Calculated properties

When Ti₃Pd₅ in P4/mmm (r2SCAN lattice parameters and atomic positions) is calculated with r2SCAN with spin–orbit coupling (remark: the lattice has imaginary phonons at 295 K in one or more functionals), the ballistic conductance per area (across the (001) plane) is 0.309 ×10¹⁵ S/m², the ballistic conductance per area (across the (100) plane) is 0.608 ×10¹⁵ S/m², the ballistic conductance per area (across the (110) plane) is 0.610 ×10¹⁵ S/m², the ballistic conductance per area (across the (101) plane) is 0.591 ×10¹⁵ S/m² and the ballistic conductance per area (across the (111) plane) is 0.603 ×10¹⁵ S/m². We ran r2SCAN+rVV10 on the reaction O-H* + MoO2Br2 → O-MoO2Br* + HBr on amorphous WO₃, OH coverage 4.1 nm⁻² (native WOx model) (in-plane cell area 1.46 nm²) (remark: one patch of a glass that a learned potential made) and found that its Bader charge of the reacting O atom at the transition state is -1.11 e, its Bader charge of the reacting H atom at the transition state is 0.37 e, its Bader charge of the reacting Mo atom at the transition state is 2.54 e and its Bader charge of the reacting Br atom at the transition state is -0.37 e. When the gas-phase dissociative ionization e⁻ + Sr(C5Me5) → Sr⁺ + C5Me5 + 2 e⁻ is calculated with PBE0-D3(BJ)//ωB97X-D3(BJ) (remark: not checked against measurements), the thermochemical threshold energy at 0 K is 8.26 eV. When an O atom (neighbours Zn at 1.96 Å (which has 5 O), Zn at 2.05 Å (5 O), Zn at 2.05 Å (5 O), In at 2.11 Å (6 O)) in amorphous InGaZnO_x (In/Ga/Zn molar ratio 1/3/2) (melt-quench model no. 3, without defects) is calculated with HSE06 ΔSCF on r2SCAN geometries (remark: not checked against measurements; a learned potential made the glass), the core-level O 1s binding-energy shift (relative to its element's mean in the defect-free film) is -0.46 eV.